Calculated properties

r2SCAN gives Ni6Ge2Si (#189) (non-spin-polarized) a cell volume per atom of 11.5 Å³ per atom.
r2SCAN+U gives Mn3MoO6 (R3) a cell volume per atom of 11.4 Å³ per atom.